Calculated properties

Q: What does scalar-relativistic CCSD(T) give for an isolated pair of neutral P and La atoms (lowest electronic state found, relative to the separate atoms) (remark: not checked against measurements)?
A: The interaction energy (2 Å apart) is -1.467 eV and the interaction energy (2.2 Å apart) is -3.148 eV.

Task: estimate the scalar-relativistic CCSD(T) result for the Pd–Hf pair (neutral atoms, isolated) (lowest electronic state found, relative to the separate atoms) (remark: not checked against measurements; lacks spin-orbit coupling, which matters here).
Answer: interaction energy (2 Å apart) -2.019 eV and interaction energy (2.2 Å apart) -2.881 eV

Q: What does scalar-relativistic ωB97M-V give for an isolated pair of neutral O and Rb atoms (lowest electronic state found, relative to the separate atoms) (remark: not checked against measurements)?
A: The interaction energy (1 Å apart) is 43.90 eV, the interaction energy (1.1 Å apart) is 25.76 eV, the interaction energy (1.2 Å apart) is 15.13 eV, the interaction energy (1.3 Å apart) is 8.804 eV, the interaction energy (1.4 Å apart) is 4.900 eV and the interaction energy (1.5 Å apart) is 2.346 eV.

Task: estimate the scalar-relativistic r2SCAN result for the Mo–Au pair (neutral atoms, isolated) (lowest electronic state found, relative to the separate atoms) (remark: not checked against measurements).
Answer: interaction energy (1.4 Å apart) 42.10 eV, interaction energy (1.5 Å apart) 27.04 eV, interaction energy (1.6 Å apart) 16.82 eV, interaction energy (1.8 Å apart) 5.520 eV, interaction energy (2 Å apart) 0.578 eV and interaction energy (2.2 Å apart) -1.467 eV

Task: estimate the scalar-relativistic LDA result for an isolated pair of neutral K and Cu atoms (lowest electronic state found, relative to the separate atoms) (remark: not checked against measurements).
Answer: interaction energy (0.2 Å apart) 10298.9 eV, interaction energy (0.25 Å apart) 6343.2 eV, interaction energy (0.3 Å apart) 4071.7 eV, interaction energy (0.35 Å apart) 2738.7 eV, interaction energy (0.4 Å apart) 1929.3 eV and interaction energy (0.45 Å apart) 1409.9 eV

Q: What does scalar-relativistic LDA give for an isolated pair of neutral Zr and Pd atoms (lowest electronic state found, relative to the separate atoms) (remark: not checked against measurements)?
A: The interaction energy (0.3 Å apart) is 10852.4 eV, the interaction energy (0.35 Å apart) is 7415.8 eV, the interaction energy (0.4 Å apart) is 5203.5 eV, the interaction energy (0.45 Å apart) is 3657.8 eV, the interaction energy (0.5 Å apart) is 2653.4 eV and the interaction energy (0.6 Å apart) is 1506.8 eV.

Q: What does scalar-relativistic r2SCAN give for the Zr–Pt pair (neutral atoms, isolated) (lowest electronic state found, relative to the separate atoms) (remark: not checked against measurements; r2SCAN's free Zr atom has a configuration that isn't the lowest in CCSD(T); lacks spin-orbit coupling, which matters here)?
A: The interaction energy (1.1 Å apart) is 144.9 eV, the interaction energy (1.2 Å apart) is 88.38 eV, the interaction energy (1.3 Å apart) is 53.44 eV, the interaction energy (1.4 Å apart) is 31.30 eV, the interaction energy (1.5 Å apart) is 17.05 eV and the interaction energy (1.6 Å apart) is 8.041 eV.

Task: estimate the scalar-relativistic PBE0 result for the Rb–Xe pair (neutral atoms, isolated) (lowest electronic state found, relative to the separate atoms) (remark: not checked against measurements).
Answer: interaction energy (3.5 Å apart) 0.142 eV, interaction energy (3.75 Å apart) 0.075 eV and interaction energy (4 Å apart) 0.040 eV

Q: What does scalar-relativistic LDA give for the Mn–Tc pair (neutral atoms, isolated) (lowest electronic state found, relative to the separate atoms) (remark: not checked against measurements)?
A: The interaction energy (2 Å apart) is -3.101 eV.

Task: estimate the scalar-relativistic PBE0 result for the Be–W pair (neutral atoms, isolated) (lowest electronic state found, relative to the separate atoms) (remark: not checked against measurements; lacks spin-orbit coupling, which matters here).
Answer: interaction energy (1.3 Å apart) 10.04 eV, interaction energy (1.4 Å apart) 6.573 eV, interaction energy (1.5 Å apart) 4.244 eV, interaction energy (1.6 Å apart) 2.672 eV, interaction energy (1.8 Å apart) 0.574 eV and interaction energy (2 Å apart) -0.818 eV

Q: What does scalar-relativistic r2SCAN give for the Mg–Al pair (neutral atoms, isolated) (lowest electronic state found, relative to the separate atoms) (remark: not checked against measurements)?
A: The interaction energy (1.4 Å apart) is 12.17 eV, the interaction energy (1.5 Å apart) is 9.150 eV, the interaction energy (1.6 Å apart) is 6.811 eV, the interaction energy (1.8 Å apart) is 3.574 eV, the interaction energy (2 Å apart) is 1.719 eV and the interaction energy (2.2 Å apart) is 0.527 eV.

Q: What does scalar-relativistic PBE0 give for the F–Re pair (neutral atoms, isolated) (lowest electronic state found, relative to the separate atoms) (remark: not checked against measurements; lacks spin-orbit coupling, which matters here)?
A: The interaction energy (1.4 Å apart) is 2.969 eV, the interaction energy (1.5 Å apart) is -0.783 eV and the interaction energy (1.6 Å apart) is -2.833 eV.

Q: What does scalar-relativistic MP2 give for an isolated pair of neutral Li and Mo atoms (lowest electronic state found, relative to the separate atoms) (remark: not checked against measurements)?
A: The interaction energy (0.35 Å apart) is 791.0 eV, the interaction energy (0.4 Å apart) is 563.6 eV, the interaction energy (0.45 Å apart) is 408.2 eV, the interaction energy (0.5 Å apart) is 301.2 eV, the interaction energy (0.6 Å apart) is 173.0 eV and the interaction energy (0.7 Å apart) is 105.6 eV.

Q: What does scalar-relativistic PBE0 give for the As–Hf pair (neutral atoms, isolated) (lowest electronic state found, relative to the separate atoms) (remark: not checked against measurements; lacks spin-orbit coupling, which matters here)?
A: The interaction energy (1.6 Å apart) is 11.26 eV, the interaction energy (1.8 Å apart) is 2.026 eV, the interaction energy (2 Å apart) is -1.985 eV and the interaction energy (2.2 Å apart) is -3.279 eV.

Q: What does scalar-relativistic CCSD(T) give for the N–Na pair (neutral atoms, isolated) (lowest electronic state found, relative to the separate atoms) (remark: not checked against measurements)?
A: The interaction energy (0.07 Å apart) is 10038.3 eV, the interaction energy (0.1 Å apart) is 5971.5 eV, the interaction energy (0.125 Å apart) is 4188.2 eV, the interaction energy (0.15 Å apart) is 3081.2 eV, the interaction energy (0.2 Å apart) is 1859.2 eV and the interaction energy (0.25 Å apart) is 1230.1 eV.

Task: estimate the scalar-relativistic PBE0 result for the He–Kr pair (neutral atoms, isolated) (lowest electronic state found, relative to the separate atoms) (remark: the same calculation in r2SCAN missed its lab check on noble gases' repulsion below 80 eV).
Answer: interaction energy (0.07 Å apart) 8677.9 eV, interaction energy (0.1 Å apart) 5087.4 eV, interaction energy (0.125 Å apart) 3542.4 eV, interaction energy (0.15 Å apart) 2573.3 eV, interaction energy (0.2 Å apart) 1477.2 eV and interaction energy (0.25 Å apart) 928.1 eV

Task: estimate the scalar-relativistic PBE0 result for an isolated pair of neutral Be and Sn atoms (lowest electronic state found, relative to the separate atoms) (remark: not checked against measurements).
Answer: interaction energy (0.125 Å apart) 9141.6 eV, interaction energy (0.15 Å apart) 6663.2 eV, interaction energy (0.2 Å apart) 3957.9 eV, interaction energy (0.25 Å apart) 2515.0 eV, interaction energy (0.3 Å apart) 1659.8 eV and interaction energy (0.35 Å apart) 1138.4 eV

Q: What does scalar-relativistic CCSD(T) give for the Se–Kr pair (neutral atoms, isolated) (lowest electronic state found, relative to the separate atoms) (remark: not checked against measurements)?
A: The interaction energy (0.6 Å apart) is 1101.8 eV, the interaction energy (0.7 Å apart) is 617.5 eV, the interaction energy (0.8 Å apart) is 371.7 eV, the interaction energy (0.9 Å apart) is 237.7 eV, the interaction energy (1 Å apart) is 157.6 eV and the interaction energy (1.1 Å apart) is 105.9 eV.

Q: What does scalar-relativistic MP2 give for the Ne–Ni pair (neutral atoms, isolated) (lowest electronic state found, relative to the separate atoms) (remark: not checked against measurements)?
A: The interaction energy (1.6 Å apart) is 2.334 eV, the interaction energy (1.8 Å apart) is 1.073 eV, the interaction energy (2.2 Å apart) is 0.304 eV, the interaction energy (2.4 Å apart) is 0.178 eV and the interaction energy (2.6 Å apart) is 0.103 eV.

Q: What does scalar-relativistic MP2 give for the Zr–Pb pair (neutral atoms, isolated) (lowest electronic state found, relative to the separate atoms) (remark: not checked against measurements)?
A: The interaction energy (0.5 Å apart) is 3798.3 eV, the interaction energy (0.6 Å apart) is 2096.1 eV, the interaction energy (0.7 Å apart) is 1233.4 eV, the interaction energy (0.8 Å apart) is 741.8 eV, the interaction energy (0.9 Å apart) is 456.0 eV and the interaction energy (1 Å apart) is 289.1 eV.

Task: estimate the scalar-relativistic PBE0 result for the Ar–Co pair (neutral atoms, isolated) (lowest electronic state found, relative to the separate atoms) (remark: not checked against measurements).
Answer: interaction energy (0.5 Å apart) 934.3 eV, interaction energy (0.6 Å apart) 522.9 eV, interaction energy (0.7 Å apart) 285.7 eV, interaction energy (0.8 Å apart) 164.1 eV, interaction energy (0.9 Å apart) 100.5 eV and interaction energy (1 Å apart) 65.08 eV

Q: What does scalar-relativistic CCSD(T) give for an isolated pair of neutral Br atoms (lowest electronic state found, relative to the separate atoms) (remark: not checked against measurements)?
A: The interaction energy (1.2 Å apart) is 67.35 eV, the interaction energy (1.3 Å apart) is 43.66 eV, the interaction energy (1.4 Å apart) is 27.63 eV, the interaction energy (1.5 Å apart) is 16.88 eV, the interaction energy (1.6 Å apart) is 9.744 eV and the interaction energy (1.8 Å apart) is 2.009 eV.

Q: What does scalar-relativistic ωB97M-V give for the As–Nb pair (neutral atoms, isolated) (lowest electronic state found, relative to the separate atoms) (remark: not checked against measurements)?
A: The interaction energy (0.3 Å apart) is 8570.6 eV, the interaction energy (0.35 Å apart) is 5769.1 eV, the interaction energy (0.4 Å apart) is 3990.8 eV, the interaction energy (0.45 Å apart) is 2873.1 eV, the interaction energy (0.5 Å apart) is 2124.1 eV and the interaction energy (0.6 Å apart) is 1123.0 eV.

Q: What does scalar-relativistic MP2 give for a system of two uncharged Rh atoms in free space (lowest electronic state found, relative to the separate atoms) (remark: not checked against measurements)?
A: The interaction energy (0.4 Å apart) is 5561.0 eV, the interaction energy (0.45 Å apart) is 3950.5 eV, the interaction energy (0.5 Å apart) is 2903.4 eV, the interaction energy (0.6 Å apart) is 1656.0 eV, the interaction energy (0.8 Å apart) is 550.0 eV and the interaction energy (0.9 Å apart) is 320.6 eV.